First-principles data

SiH (space group P-3m1), sheet, 5 layers | PBE0@PBE | EA 2.43 eV
ordered InP0.5As0.5 (space group P3m1, trigonal), (11-20) facet, 8.4 Å film | HSE06@PBE | EA 3.70 eV
ordered W0.5Mo0.5Te2, atomically thin sheet | BLYP | EA 3.56 eV
Al1 As1 Ga2 P2 (space group P3m1, trigonal), (11-20) facet, 5.9 Å film | HSE06@PBE | EA 4.82 eV